{"compound": "Sc4Ga3N7", "space_group": "R3m", "method": "PBEsol", "C13 [GPa]": 99.67, "C33 [GPa]": 442.6, "C44 [GPa]": 107.3, "ν_VRH": 0.256, "v_L (polycrystal) [km/s]": 8.337, "transverse sound velocity v_t of the polycrystalline aggregate [km/s]": 4.774}
{"compound": "Na2CdSTe", "space_group": "P3m1", "method": "rVV10", "C13 [GPa]": 16.65, "C33 [GPa]": 36.61, "C44 [GPa]": 13.87, "ν_VRH": 0.293, "v_L (polycrystal) [km/s]": 3.433, "transverse sound velocity v_t of the polycrystalline aggregate [km/s]": 1.859}
{"compound": "CsKSe", "space_group": "P4_2/mmc", "method": "PBEsol", "C13 [GPa]": 9.57, "C33 [GPa]": 25.73, "C44 [GPa]": 3.32, "ν_VRH": 0.347, "v_L (polycrystal) [km/s]": 2.612, "transverse sound velocity v_t of the polycrystalline aggregate [km/s]": 1.263}
{"compound": "Zr2RuHg", "space_group": "P4/mmm", "method": "PBEsol", "C13 [GPa]": 118.8, "C33 [GPa]": 182.8, "C44 [GPa]": 38.36, "ν_VRH": 0.363, "v_L (polycrystal) [km/s]": 4.382, "transverse sound velocity v_t of the polycrystalline aggregate [km/s]": 2.034}
{"compound": "NaYSSe", "space_group": "R3m", "method": "HISS", "C13 [GPa]": 22.31, "C33 [GPa]": 65.87, "C44 [GPa]": 23.86, "ν_VRH": 0.230, "v_L (polycrystal) [km/s]": 4.719, "transverse sound velocity v_t of the polycrystalline aggregate [km/s]": 2.793}
{"compound": "LiTlGeF6", "space_group": "P312", "method": "PBEsol", "C13 [GPa]": 20.47, "C33 [GPa]": 48.32, "C44 [GPa]": 12.82, "ν_VRH": 0.320, "v_L (polycrystal) [km/s]": 3.155, "transverse sound velocity v_t of the polycrystalline aggregate [km/s]": 1.625}
{"compound": "MgHgO2", "space_group": "R-3m", "method": "PBEsol", "C13 [GPa]": 57.33, "C33 [GPa]": 411.5, "C44 [GPa]": 5.23, "ν_VRH": 0.370}
{"compound": "MgCdZnTe3", "space_group": "R3m", "method": "PBEsol", "C13 [GPa]": 27.77, "C33 [GPa]": 75.13, "C44 [GPa]": 11.82, "ν_VRH": 0.341, "v_L (polycrystal) [km/s]": 3.455, "transverse sound velocity v_t of the polycrystalline aggregate [km/s]": 1.695}
{"compound": "NaRhTe2", "space_group": "R-3m", "method": "HISS", "C13 [GPa]": 25.18, "C33 [GPa]": 55.20, "C44 [GPa]": 15.97, "ν_VRH": 0.278, "v_L (polycrystal) [km/s]": 3.598, "transverse sound velocity v_t of the polycrystalline aggregate [km/s]": 1.995}
{"compound": "K3F2Cl", "space_group": "P-3m1", "method": "WC", "C13 [GPa]": 19.56, "C33 [GPa]": 43.26, "C44 [GPa]": 20.45, "ν_VRH": 0.264, "v_L (polycrystal) [km/s]": 4.465, "transverse sound velocity v_t of the polycrystalline aggregate [km/s]": 2.530}
{"compound": "YHBr2", "space_group": "P6_3/mmc", "method": "r2SCAN+D3(BJ)", "C13 [GPa]": 6.67, "C33 [GPa]": 29.31, "C44 [GPa]": 6.66, "ν_VRH": 0.242}
{"compound": "Cs2NaLiS2", "space_group": "P-4m2", "method": "PBEsol", "C13 [GPa]": 17.67, "C33 [GPa]": 32.45, "C44 [GPa]": 11.25, "ν_VRH": 0.277, "v_L (polycrystal) [km/s]": 3.332, "transverse sound velocity v_t of the polycrystalline aggregate [km/s]": 1.849}